{"formula": "diffusion of the Ni self-interstitial along the (011) twin boundary in MnP-type NiSi", "xc": "r2SCAN meta-GGA", "remark": "not checked against measurements", "ΔE_m ([100]) [eV]": 1.31, "ΔE_m ([01-1]) [eV]": 1.29}
{"formula": "diffusion of the Co self-interstitial along the coincidence interface of Si-terminated CoSi2(111) with Ti(0001)", "case": "matched at 7:12 surface cells, rotated by 10.9°, Ti strained by -2.2% and -2.2%", "xc": "GGA-PBEsol", "remark": "the same calculation in r2SCAN missed its lab check; an idealized interface; the defect probably lies lower away from the interface; not relaxed in its magnetic state; the interface was relaxed in a higher electronic state", "ΔE_m ([-101]) [eV]": 2.68, "ΔE_m ([1-21]) [eV]": 2.68, "minimum migration barrier over directions, relative to the bulk value [eV]": 0.10, "migration barrier in the easiest direction minus the bulk's, plus the segregation energy [eV]": 0.11}
{"formula": "beta-trisilicon tetranitride", "case": "zirconium diffusing interstitially, path: the lowest for long-range travel along one line, charge +2", "xc": "HSE06 hybrid DFT", "remark": "not checked against measurements", "barrier height for migration [eV]": 0.80, "activation volume for migration (positive when the barrier increases with pressure) [Å^3]": -0.4}
{"formula": "calcium disilicide", "sg": "R-3m, #166", "case": "V_Ca-V_Si divacancy", "xc": "RPBE", "remark": "the same calculation in r2SCAN missed its lab check on diffusion in compounds", "E_m in the basal plane [eV]": 0.47, "activation energy for diffusion in the basal plane (formation + migration), stoichiometric crystal at 300 °C [eV]": 2.27}
{"formula": "RuAl", "sg": "Pm-3m", "case": "Co migration by the vacancy mechanism, on Al's site, paired with a vacancy of Al", "xc": "r2SCAN meta-GGA", "remark": "not checked against measurements; an upper bound; activation energies built on it missed their lab check", "3D migration barrier [eV]": 3.66, "highest transition-state energy among the impurity hops, referenced to the ground-state impurity–vacancy complex [eV]": 1.55}
{"formula": "diffusion of the Ge interstitial or interstitialcy in bulk diamond-cubic Si", "case": "charge 0", "xc": "r2SCAN meta-GGA", "remark": "not checked against measurements", "migration energy (E_m) [eV]": 0.46}
{"formula": "gallium mononitride", "case": "tin diffusing interstitially, path: the lowest for long-range travel within one plane, charge +2", "xc": "r2SCAN meta-GGA", "remark": "not checked against measurements", "barrier height for migration [eV]": 1.28}
{"formula": "copper", "case": "vacancy-assisted diffusion of substitutional chromium on copper sites, path: the lowest for long-range travel", "xc": "r2SCAN meta-GGA", "barrier height for migration [eV]": 0.74}